Sr$_2$Ca$_2$As$_2$O in Cmm2, biaxial ε$_∥$ = -2%, (100) plane; r2SCAN; m$_h$* (harmonic average over directions): 0.543 m_e; strain energy: 7.848 meV atom⁻¹; mean biaxial stress (tension positive): -2.509 GPa